Calculated properties

anti-ReO3 cuprous nitride, +3.6% shear strain between [001] and [110] by SevenNet-0 (machine-learned potential) → total energy per atom referenced to zero strain 1.033 meV atom⁻¹, shearing stress 0.663 GPa
Sc4Pd3 [#166] by SOGGA11 → formation energy per atom -0.79 eV per atom